DFT results

## 4H-SiC (P63mc) with Tl on 6.25% of the Si sites (3.0×10²¹ cm⁻³), periodic array of neutral dopants, site beside 4 C (hexagonal), at the undoped r2SCAN lattice, site symmetry 3m
r²SCAN results
remark: not checked against measurements; another form is close in energy, and other methods may prefer it
mean nearest-neighbour distance of thallium: 2.135 Å
shortest distance from Tl to an atom in its first coordination shell: 2.128 Å
largest first-shell Tl–neighbor separation: 2.138 Å
deviation of the thallium position from the ideal site: 0.04 Å
mean nearest-neighbour distance at the substitution site in the pristine host: 1.888 Å
⟨Δa/a⟩ expected on full cell relaxation: 1.258 %